With ωB97M-V//ωB97X-D3(BJ), we obtain for gaseous Sc(NH2)(OEt)2 (name: amidodiethoxoscandium) a change in cation energy upon geometry optimization from the neutral structure of -0.67 eV.
With ωB97M-V//ωB97X-D3(BJ), we obtain for gaseous CrCp(OH) (name: (cyclopentadienyl)(hydroxo)chromium) a change in cation energy upon geometry optimization from the neutral structure of -0.58 eV.
With ωB97M-V//ωB97X-D3(BJ), we obtain for gaseous Hf(NMe2)3(SMe) (name: tris(dimethylamido)(methanethiolato)hafnium) a change in cation energy upon geometry optimization from the neutral structure of -0.66 eV.
Calculations on gaseous Pd(MeCp)(allyl) (name: (allyl)(methylcyclopentadienyl)palladium) with ωB97M-V//ωB97X-D3(BJ) yield a change in cation energy upon geometry optimization from the neutral structure of -0.38 eV.
With ωB97M-V//ωB97X-D3(BJ), we obtain for gaseous Cr(C6H6)(CO)3 (name: (benzene)tricarbonylchromium) a change in cation energy upon geometry optimization from the neutral structure of -0.42 eV.